Calculated properties

ThSnTe3 in P2_1/m / r2SCAN+rVV10 / electron effective mass along b 0.58 m₀ / [10−1]-direction electron mass 1.3 m₀ / electron m* at 5° relative to [101] 2.6 m₀
In2Sn3S7 in P2_1/m / DFT (r2SCAN) / electron m* at 2° relative to [10−1] 0.51 m₀ / electron effective mass along b 0.60 m₀ / electron m* at 10° relative to [101] 1.2 m₀
Sr3USc2P6 in C2/m / DFT (r2SCAN) / electron effective mass along b 6.1 m₀ / electron m* at 15° relative to [10−1] 8.5 m₀ / electron m* at 12° relative to [101] 9.2 m₀
Ba2FeScAsO3 in P4/nmm / DFT (r2SCAN) / effective mass of electrons in the (001) plane 0.84 m₀
Ba2GaSbO in P21/m / r2SCAN+rVV10 / electron effective mass along b 0.14 m₀ / electron m* at 18° relative to [10−1] 0.22 m₀ / electron m* at 4° relative to [101] 1.0 m₀
Ba2ZnBiSb in Cmc2_1 / r2SCAN+rVV10 / electron effective mass along b 0.12 m₀ / effective mass of electrons along the crystallographic c axis 0.16 m₀ / m_e*[100] 0.21 m₀
BaTh(PO4)2 in C2/c / DFT (r2SCAN) / effective mass of electrons along the crystallographic c axis 18 m₀
C26H32Cd2N6O12 in P-1 / r2SCAN+rVV10 / electron m* at 18° relative to [01−1] 8.5 m₀ / effective mass m_n* for electrons 8° away from the a axis 9.7 m₀ / m_e* at 24° from the (010) plane normal 18 m₀
Rb5CmO4 in Pmmn / r2SCAN+rVV10 / m_e*[100] 0.45 m₀ / electron effective mass along b 0.47 m₀ / effective mass of electrons along the crystallographic c axis 0.51 m₀
MnGaCl5 in C2/c / r2SCAN+U+rVV10 / m_e* at 6° from c 0.53 m₀ / electron effective mass m* along a direction tilted 6° from the reciprocal axis a* 0.62 m₀ / electron effective mass along b 0.73 m₀
Fr2Na3Cl5 in Immm / r2SCAN+rVV10 / m_e*[100] 0.47 m₀ / electron effective mass along b 0.48 m₀ / effective mass of electrons along the crystallographic c axis 0.59 m₀
Ca3Sn2O7 in Cmcm / DFT (r2SCAN) / effective mass of electrons along the crystallographic c axis 0.37 m₀ / electron effective mass along b 0.44 m₀ / m_e*[100] 0.58 m₀
Cs2RbRhO2 in Pnnm / r2SCAN+rVV10 / electron effective mass along b 8.2 m₀ / m_e*[100] 44 m₀
InI2F in Immm / r2SCAN+rVV10 / effective mass of electrons along the crystallographic c axis 0.36 m₀ / m_e*[100] 0.42 m₀ / electron effective mass along b 0.72 m₀
CaB5O7F3 in Cmc2_1 / DFT (r2SCAN) / electron effective mass along b 0.57 m₀ / effective mass of electrons along the crystallographic c axis 0.65 m₀ / m_e*[100] 0.72 m₀
Rb2(SH)I in P21/m / r2SCAN+rVV10 / electron m* at 12° relative to [10−1] 0.36 m₀ / electron effective mass along b 0.37 m₀ / electron m* at 5° relative to [101] 0.38 m₀
BaSrOTe in P4/nmm / r2SCAN+rVV10 / effective mass of electrons in the (001) plane 0.28 m₀ / effective mass of electrons along the crystallographic c axis 1.2 m₀
Cd(OH)2 in P-3m1 / r2SCAN+rVV10 / effective mass of electrons in the (001) plane 0.30 m₀ / effective mass of electrons along the crystallographic c axis 0.46 m₀
BaGe6N8 in Imm2 / DFT (r2SCAN) / m_e*[100] 0.62 m₀ / electron effective mass along b 0.87 m₀ / effective mass of electrons along the crystallographic c axis 1.1 m₀
C20H22Cl2N2O6PdS2 in P-1 / r2SCAN+rVV10 / electron effective mass m* along a direction tilted 15° from the reciprocal axis a* 3.8 m₀ / m_e* at 22° from b 13 m₀ / electron mass 20° off the ab-plane normal 23 m₀
titanium dioxide in P3_121 / DFT (r2SCAN) / effective mass of electrons in the (001) plane 1.9 m₀ / effective mass of electrons along the crystallographic c axis 1.4 m₀ [measured: TiO2 (anatase, I41/amd): electron mass = 1 m_e (single crystal), electron mass = 1 m_e (approximate)]
K2AgIrCl6 in R-3 / r2SCAN+rVV10 / effective mass of electrons in the (001) plane 0.73 m₀ / effective mass of electrons along the crystallographic c axis 0.65 m₀
LaAgPF in P4/nmm / DFT (r2SCAN) / effective mass of electrons in the (001) plane 0.10 m₀ / effective mass of electrons along the crystallographic c axis 1.0 m₀
Pb2MgNpO8 in Cmmm / DFT (r2SCAN) / effective mass of electrons along the crystallographic c axis 1.2 m₀ / m_e*[100] 2.3 m₀ / electron effective mass along b 2.7 m₀
Li2TlInF6 in R-3 / DFT (r2SCAN) / effective mass of electrons in the (001) plane 0.85 m₀ / effective mass of electrons along the crystallographic c axis 0.94 m₀
BeV2O6 in C2/c / DFT (r2SCAN) / effective mass of electrons along the crystallographic c axis 1.3 m₀ / electron effective mass along b 4.4 m₀ / effective mass of electrons normal to the (100) plane 27 m₀
Ba3Sc2H2O5 in I4/mmm / DFT (r2SCAN) / effective mass of electrons in the (001) plane 2.1 m₀ / effective mass of electrons along the crystallographic c axis 18 m₀
Cs3TiF6 in Immm / r2SCAN+U / m_e*[100] 6.4 m₀ / electron effective mass along b 6.6 m₀ / effective mass of electrons along the crystallographic c axis 27 m₀
Mg2InIrO6 in R3 / DFT (r2SCAN) / effective mass of electrons in the (001) plane 5.5 m₀ / effective mass of electrons along the crystallographic c axis 2.8 m₀
Ba3Sr4O7 in Immm / DFT (r2SCAN) / m_e*[100] 0.50 m₀ / electron effective mass along b 0.53 m₀ / effective mass of electrons along the crystallographic c axis 1.0 m₀
Cs4Au2O in C2/m / DFT (r2SCAN) / electron m* at 4° relative to [10−1] 0.32 m₀ / electron effective mass along b 0.54 m₀ / electron m* at 19° relative to [101] 1.1 m₀
Li2SrOs2O7 in I4/mmm / DFT (r2SCAN) / effective mass of electrons in the (001) plane 0.57 m₀